* sinoite (disilicon dinitride oxide), bismuth substitutional on silicon (Bi_Si): HSE06 (remark: spin-orbit coupling matters here, and is left out; the host's gap may be too narrow; this method missed its lab check) (1+/0) charge transition level above the VBM 1.95 eV, donor ionization energy (1+/0) 4.65 eV, acceptor ionization energy (0/1-) 2.49 eV, (0/1-) charge transition level below the CBM 4.10 eV, (1-/3-) charge transition level above the VBM 5.72 eV, (1-/3-) charge transition level below the CBM 0.88 eV
* Se adatom on free-standing monolayer 2H-MoTe2: dielectric-dependent range-separated hybrid r2SCAN (remark: a charge is only barely stable) equilibrium charge state at midgap 0.00 e, upper end of the range of stable charges 0.00 e, most negative stable charge state -1 e
* Cl adatom on Cu(111): transition-state theory on RPBE with r2SCAN+rVV10's prefactor (remark: the same calculation in r2SCAN+rVV10 missed its lab check on barriers; only a scale, as the barrier is under 3 kT) per-path rate constant for hopping in the lowest-barrier direction at 25 °C 2.9e+11 s⁻¹, per-path rate constant for hopping in the lowest-barrier direction at 100 °C 4.4e+11 s⁻¹, per-path rate constant for hopping in the lowest-barrier direction at 250 °C 7e+11 s⁻¹, per-path rate constant for hopping in the lowest-barrier direction at 400 °C 9.1e+11 s⁻¹
* the reaction CH2CO* → CHCO* + H* on Ru(10-15): harmonic transition-state theory on RPBE//rev-vdW-DF2 log10 of the forward rate constant in s⁻¹ at 200 °C 8.3, log10 of the forward rate constant in s⁻¹ at 300 °C 9.1, log10 of the forward rate constant in s⁻¹ at 400 °C 9.7, log10 of the reverse reaction rate per site in s⁻¹ at unit coverages and 300 °C 4.3, log10 of the reactive uptake coefficient per gas-surface collision at T = 300 °C 0.0
* gaseous SiH3CHCH2SiH3: ωB97M-V//ωB97X-D3(BJ) (remark: not checked against measurements) adiabatic electron affinity EA_ad 1.04 eV
* the intermediate in the aqueous cleavage of the Hf-N bond of Hf(OH)3-NHHf(OH)3 (a cluster model of the oxidised surface of a nitride of Hf) by HF with H3O⁺, 3 further explicit waters, etchant at 1 mol/L, its parts already together, a path on which the metal first binds the new group; at this point: with the bond whole and a new group other than water on the metal: ωB97M-V/SMD//B3LYP-D4 Wiberg bond index (WBI) for the Hf-N bond to the departing group 0.40, IAO charge on the central Hf atom 1.78 e, IAO charge on the leaving N -0.98 e, Hf–F Wiberg index for the newly created bond 0.69
* monoclinic HfO2(010) between W(110) electrodes, O atom (bonded to 3 Hf at 2.09 to 2.27 Å and 1 W at 2.15 Å; 2.1 Å into the monoclinic HfO2(010) from the electrode's outer plane) in a stack: PBEsol ΔSCF on r2SCAN geometries (remark: atoms' shifts narrowly missed their lab check; one small model of the interface; the oxide's binding energies are probably too high) XPS binding energy of O 1s with respect to the Fermi level, calibrated to a single experimental line 531.45 eV
* MnP-type zirconium monotelluride, r2SCAN-relaxed structure, b < c < a: r2SCAN with spin–orbit coupling product of bulk resistivity and electron mean free path for current along a, with constant mean free path 41.9 ×10⁻¹⁶ Ω m², ρ₀λ product along b (constant mean free path approximation) 33.9 ×10⁻¹⁶ Ω m², c-axis ρ₀λ figure of merit in the constant-mean-free-path approximation 58.7 ×10⁻¹⁶ Ω m², ratio λ/⟨σ⟩ of mean free path to direction-averaged conductivity (constant λ) 42.6 ×10⁻¹⁶ Ω m²
* coherent epitaxial Pd film on Os(0001): rev-vdW-DF2 (remark: the same calculation in r2SCAN+rVV10 missed its lab check on wetting) formation energy per atom of monolayer 1 relative to the unstrained bulk metal (negative = wetting) -0.58 eV, layer-resolved formation energy per atom, ML 2, relative to unstrained bulk metal -0.05 eV, layer-resolved formation energy per atom, ML 3, relative to unstrained bulk metal 0.05 eV, Δγ for the first monolayer, bulk-metal reference -1.42 J/m², energy released per atom on forming the first monolayer from free gas-phase atoms (positive if exothermic) 4.60 eV, energy cost per atom of placing the first monolayer in the second layer, with the substrate's top layer above it 1.20 eV
* hydroxylated (-111) surface of monoclinic ZrO2 with 4.5 bridging OH groups per nm², surface Zr atom (bonded to 6 O, and to S of the adsorbate; 1.2 Å below the adsorbate-free surface's top heavy atom) beside reacted HexSH (split into C6H13S (on Zr) and H (on O)), adsorbed at an areal density of 0.75/nm²: PBEsol ΔSCF on r2SCAN+rVV10 geometries (remark: its lab check passed, but had no case like this; its calibration, in a metal, may not carry over; other products may be lower; less sure for a transition metal in a compound) E_B(Zr 3d5/2) (adsorbate-free surface E_vac = 0, calibrated to one experimental line) 185.72 eV
* rs-AlN with 41.7 cation% Er, stress-free, Al28Er20N48 SQS supercell, one configuration: r2SCAN+rVV10 (remark: this method missed its lab check) energy referenced to the wurtzite polymorph 223.2 meV per formula unit
* reaction cyclo[CH(SiCl)CHCHCHCH]* → cyclo[CH(Si)CHCHCHCH]* + Cl* on Si-terminated C49-TiSi2(021) (axes a < c < b): RPBE//rev-vdW-DF2 (remark: not checked against measurements) ΔE_rxn (species adsorbed separately) -0.44 eV
* Ga7 Pt3 [Im-3m, #229], r2SCAN-relaxed structure: PBEsol ρλ at constant λ 17.1 ×10⁻¹⁶ Ω m²
* HCl on the Ni/Si-terminated (111) surface of NiSi: detailed balance with unit sticking on r2SCAN+rVV10//rev-vdW-DF2 (remark: the same calculation in rev-vdW-DF2 missed its lab check on binding energies) common logarithm of the desorption rate coefficient k_des in s⁻¹ at 200 °C 11.3, common logarithm of the desorption rate coefficient k_des in s⁻¹ at 300 °C 11.8, common logarithm of the desorption rate coefficient k_des in s⁻¹ at 400 °C 12.0
* isolated neutral Au–Bi atom pair, state: lowest found, energy reference: free atoms: scalar-relativistic CCSD(T) (remark: not checked against measurements; lacks spin-orbit coupling, which matters here) pair potential V(r) at r = 1.2 Å 173.7 eV, pair potential V(r) at r = 1.3 Å 113.3 eV, pair potential V(r) at r = 1.4 Å 73.07 eV, pair potential V(r) at r = 1.5 Å 46.52 eV, pair potential V(r) at r = 1.6 Å 29.20 eV, pair potential V(r) at r = 1.8 Å 10.45 eV
* non-crystalline In-Zn oxide of metal composition In:Zn = 1:1, Zn atom (bonded to 4 O; 3.99 Å from the defect) at interstitial H (charge -1; as a hydroxyl; nearest metals Zn at 2.4 Å, Zn at 2.6 Å, Zn at 2.7 Å, Zn at 2.7 Å and Zn at 2.9 Å): r2SCAN (remark: not checked against measurements; a learned potential made the glass; it may ionize in a larger cell; metals trap two of the electrons, and in HSE06 such forms are almost never as stable as charge +1; includes a lasting rearrangement of the glass; without the cell's charged background, about 0.2 eV higher per unit of positive charge; with the core hole its sign may differ) initial-state Zn 1s core-level shift (CLS) from the mean Zn binding energy in the defect-free film -0.14 eV, initial-state zinc 1s core-electron binding energy minus that of the same atom without the defect -0.07 eV
* isolated neutral He–Kr atom pair, Φ = V/V_C, with V_C the bare-nucleus Coulomb repulsion, lowest electronic state found: scalar-relativistic r2SCAN (remark: this method missed its lab check on noble gases' repulsion below 80 eV) screening function Φ(R = 2.2 Å) 0.00104, screening function Φ(R = 2.4 Å) 0.000550, screening function Φ(R = 2.6 Å) 0.000284, screening function Φ(R = 2.8 Å) 0.000144, screening function Φ(R = 3 Å) 7.3e-05
* gaseous MoO3⁻, doublet, anion of: molybdenum trioxide: ωB97X-D3(BJ) zero-point energy 0.226 eV
* 3-layer stack of WSi2N4 in AbBcBbA CaAbAaC AcCbCcA stacking, site letters run upward through the stack, cations lowercase and anions uppercase: rev-vdW-DF2 (remark: not checked against measurements) change in average atomic-site electrostatic potential from layer 1 to layer 2 (numbered from the bottom up) -130.8 mV, change in average atomic-site electrostatic potential from layer 2 to layer 3 (numbered from the bottom up) -4.1 mV
* clean Si(100)-p(2×2) (buckled dimers) + 10.2 Cl/nm², one impact of a neutral 25 eV Ar atom, incident along the normal, aimed at a point 0.1 Å from the highest Si atom, on a line that passes 1.85 Å from Cl 1.0 Å above the top and 0.10 Å from Si at the top, slab at 0 K: r2SCAN (remark: not checked against measurements; one trajectory, not a mean) ΔE from the pre-impact slab and free projectile to the relaxed slab and everything that left it, at rest 1.63 eV
* gas-phase dissociation ZrEtCl3 → ZrEtCl2 + Cl: r2SCAN-D4//ωB97X-D3(BJ) (remark: not checked against measurements) dissociation energy at 0 K 5.08 eV
* InGaZnO4 (R3m) containing 3.1×10²¹ cm⁻³ of Ta_Ga defects (25% of Ga sites), crystalline, Ga and Zn in distinct layers, ordered neutral dopants, lattice constants fixed at pristine r2SCAN values, SOC neglected: r2SCAN (remark: not checked against measurements; dopant states pin the Fermi level, so the carrier count is an estimate) mean energy of the lowest minority-spin Ta d level in the conduction band (above the valence band edge) 4.55 eV, bottom of the lowest minority-spin Ta d level in the conduction band (above the valence band edge) 4.40 eV, top of the lowest minority-spin Ta d level in the conduction band (above the valence band edge) 4.70 eV, filling of the lowest minority-spin Ta d level in the conduction band 0.0 %, share on Ta of the lowest minority-spin Ta d level in the conduction band 54 %
* initially bare Al(110), after adsorbing 8.9 Cl per nm², 0.90 nm² cell: RPBE//r2SCAN+rVV10 (remark: a rebuilt layer, which a real surface needn't reach; r2SCAN+rVV10 missed its lab check on level shifts) WF 5.17 eV, work function shift with respect to the unmodified surface 1.14 eV
* amorphous In-Ga-Zn-O (In:Ga:Zn = 10:1:1), O atom (bonded to 4 In at 2.10 to 2.26 Å) (the higher in coupling of 2 such), quenched structure 3, no defects: r2SCAN with semicore states (remark: such values missed their lab check; a learned potential made the glass) ¹⁷O NMR quadrupolar coupling parameter C_Q 2.11 MHz